We ran DFT-r2SCAN on TiP2Se3S3 [P-3] and found that its V/N is 26.1 Å³/atom.